Simulation summary

CCSD(T)//ωB97X-D3(BJ) gives the gas-phase dissociative ionization e⁻ + Si(NH2)(NMe2) → Si(NH2) + NMe2⁺ (rearranged) + 2 e⁻ (remark: not checked against measurements) a 0 K thermochemical threshold energy of 9.52 eV.

CCSD(T)//ωB97X-D3(BJ) predicts that the gas-phase dissociative ionization e⁻ + Al(CH2Ph)Cl2 → Al(CH2Ph)Cl⁺ (rearranged) + Cl + 2 e⁻ (remark: not checked against measurements) has a 0 K thermochemical threshold energy of 11.51 eV.